Calculated properties

transition-state theory on rev-vdW-DF2//r²SCAN+rVV10 (no better than guessing on published processes) predicts that the initial uptake of MoF6 with no inhibitor on Si0.5Ge0.5(100)-(2×1), with one H on each dimer atom versus amorphous Si3N4 with 4.3 NH2 and 4.3 NH per nm² (precursor at 10 Pa) (remark: this method missed its lab check on sticking probabilities; first steps on ideal surfaces, not a film's selectivity; one patch of a glass that a learned potential made; the limits are for a further step that takes 1 s or no time; the slab has a lower form; this approach missed its lab check on selectivity; uptake on H-terminated SiGe may be too high) has a lower limit of log10 of the uptake-rate selectivity for H-terminated SiGe over Si3N4 at 250 °C of -7.7, a lower limit of log10 of the uptake-rate selectivity for H-terminated SiGe over Si3N4 at 400 °C of -5.3, a log10 relative uptake rate on H-terminated SiGe vs. Si3N4 at 250 °C (upper limit) of -5.8 and a log10 relative uptake rate on H-terminated SiGe vs. Si3N4 at 400 °C (upper limit) of -4.1.